Computed values

According to RPBE on rescaled rev-vdW-DF2 geometries, Ir_Mo defect 1.7 Å beneath the Si-terminated hexagonal MoSi2(10-11) surface (remark: the same calculation in rev-vdW-DF2 missed its lab check on pure metals) has a ΔE_sub (Ir from Ir(s), Mo to Mo(s)) of 0.04 eV and a solute segregation energy (zero at the corresponding site 4.6 Å deep, negative where this site is more stable) of -0.54 eV.